Calculated properties

compound & case & functional & remark & result \\
\hline
fluorine in-diffusion at Cu(100) & the most weakly bound atom of an adsorbed layer of 5.1 F atoms/nm² (3 per cell), with the others left on the surface, from its most stable site on the surface to that 2.15 to 4.3 Å deep & RPBE + harmonic transition-state theory on rescaled rev-vdW-DF2 geometries and vibrations & not checked against measurements; a lower route may have been missed; the saddle leads to a state with another adatom moved & common logarithm of the first-order rate constant (s⁻¹) at 200 °C -20.3; common logarithm of the first-order rate constant (s⁻¹) at 300 °C -14.6; common logarithm of the first-order rate constant (s⁻¹) at 400 °C -10.6 \\
outward diffusive transport of hydrogen at the stepped (10-15)-oriented Ru surface & most weakly bound H of a 9.9 atoms/nm² adlayer (10 per cell), others left on the surface, from its most stable site ≤2.15 Å deep to the most stable surface site, no tunneling & r²SCAN+rVV10 + harmonic transition-state theory on rescaled rev-vdW-DF2 geometries and vibrations & not checked against measurements & common logarithm of the first-order rate constant (s⁻¹) at 200 °C 8.6; common logarithm of the first-order rate constant (s⁻¹) at 300 °C 9.4; common logarithm of the first-order rate constant (s⁻¹) at 400 °C 9.9 \\
F migration toward the Si-terminated (021) face of ZrSi2 from below & axes c < a < b, the most weakly bound atom of an adsorbed layer of 9.8 F atoms/nm² (6 per cell), with the others left on the surface, from its most stable site up to 2.58 Å deep to that on the surface & RPBE + harmonic transition-state theory on rescaled rev-vdW-DF2 geometries and vibrations & not checked against measurements; metastable, as a structure with a displaced host atom lies lower; a whole plane shifted sideways, so it may depend on the slab's size; a lower minimum on the inner side makes the barrier from there higher; the saddle leads to a state with another adatom moved & common logarithm of the first-order rate constant (s⁻¹) at 200 °C 1.7; common logarithm of the first-order rate constant (s⁻¹) at 300 °C 3.6; common logarithm of the first-order rate constant (s⁻¹) at 400 °C 5.0 \\
inward transport of O at the Si-terminated C49-TiSi2(021) surface & axes a < c < b, 1.2 O atoms/nm², from its most stable site up to 2.37 Å deep to that 2.37 to 4.73 Å deep & r²SCAN+rVV10 + harmonic transition-state theory on rescaled rev-vdW-DF2 geometries and vibrations & not checked against measurements; the real surface would probably be partly covered by its own adatoms; metastable, as a structure with a displaced host atom lies lower & common logarithm of the first-order rate constant (s⁻¹) at 200 °C 0.4; common logarithm of the first-order rate constant (s⁻¹) at 300 °C 2.6; common logarithm of the first-order rate constant (s⁻¹) at 400 °C 4.2 \\
amorphous Ta3N5 & reaction Ta-N + NH3 → Ta-NH2 + H-N of one molecule with one Ta-N bond, at one 2.04 Å bond picked as typical, with the attacked Ta bonded to 6 N, and the leaving N to 4 Ta at angles of 99°, 112° and 127° to the bond & transition-state theory on r²SCAN+rVV10 & not checked against measurements; a learned potential made the glass; other bonds change too; the search is unsure in glasses with a metal; includes the molecule's move from another atom, where it may react more easily; the attacked bond doesn't fully break; no tunnelling or back reaction & log10 of the first-order rate constant in s⁻¹ at 400 °C for a molecule adjacent to the bond -11.4; log10 of the first-order rate constant in s⁻¹ at 900 °C for a molecule adjacent to the bond -0.8 \\
oxygen in-diffusion at W(110) & 3 O adatoms per cell (5.3 per nm²), the least tightly bound one going from its lowest-energy adsorbed state to its lowest-energy absorbed state up to 2.15 Å deep, the rest staying on the surface & BEEF-vdW + harmonic transition-state theory on rescaled rev-vdW-DF2 geometries and vibrations & not checked against measurements; the saddle leads to a state with another adatom moved & common logarithm of the first-order rate constant (s⁻¹) at 200 °C -32.6; common logarithm of the first-order rate constant (s⁻¹) at 300 °C -24.7; common logarithm of the first-order rate constant (s⁻¹) at 400 °C -19.1 \\
outward diffusion of P at the stepped Ir(211) surface & 1.4 P atoms/nm², from its most stable site up to 2.15 Å deep to that on the surface & RPBE + harmonic transition-state theory on rescaled rev-vdW-DF2 geometries and vibrations & not checked against measurements; a host atom moved far off its site; metastable, as a structure with a displaced host atom lies lower; the saddle leads to a state with a displaced host atom & common logarithm of the first-order rate constant (s⁻¹) at 200 °C 11.5; common logarithm of the first-order rate constant (s⁻¹) at 300 °C 11.7; common logarithm of the first-order rate constant (s⁻¹) at 400 °C 11.9 \\
outward diffusive transport of carbon at the stepped (211)-oriented Rh surface & carbon at 1.4 atoms/nm², resurfacing from the most favorable site at most 2.15 Å deep to the most favorable surface site & RPBE + harmonic transition-state theory on rescaled rev-vdW-DF2 geometries and vibrations & the same calculation in rev-vdW-DF2 missed its lab check & common logarithm of the first-order rate constant (s⁻¹) at 200 °C 5.1; common logarithm of the first-order rate constant (s⁻¹) at 300 °C 6.4; common logarithm of the first-order rate constant (s⁻¹) at 400 °C 7.4 \\
outdiffusion of atomic fluorine at the nickel/silicon-terminated NiSi(111) surface & lattice setting b < a < c, most weakly held atom of the F overlayer at 5.2 × 10¹⁴ atoms/cm² (4 per cell), the remaining atoms left on the surface, initial state the most stable site at depth 2.15–4.3 Å, final state the most stable site at depth ≤ 2.15 Å & RPBE + harmonic transition-state theory on rescaled rev-vdW-DF2 geometries and vibrations & not checked against measurements & common logarithm of the first-order rate constant (s⁻¹) at 200 °C 4.2; common logarithm of the first-order rate constant (s⁻¹) at 300 °C 5.7; common logarithm of the first-order rate constant (s⁻¹) at 400 °C 6.7 \\